crystal	space group	method	result
Tl2CdBr2Cl2	Ama2, #40	r2SCAN+rVV10	electron DOS effective mass 1.1 m₀; N_c at 300 K 2.9e+19 per cm³; energy of the next conduction band above the lowest one 0.01 eV; m_h* 0.95 m₀; hole DOS mass m_dh 0.91 m₀; effective density of states in the valence band at 300 K 2.2e+19 per cm³
HoIBr2	C2/m	r2SCAN+rVV10	hole DOS mass m_dh 1.5 m₀; effective density of states in the valence band at 300 K 4.7e+19 per cm³; E(VB) − E(VB−1) 0.07 eV
CuAu5	P4/mmm, #123	r²SCAN	formation energy -0.02 eV per atom
Cs2NaRhBr6	P-3m1, #164	r2SCAN+rVV10 shifted to the HSE06 gap	n_o(589 nm) 2.01; n_c(589 nm) 1.96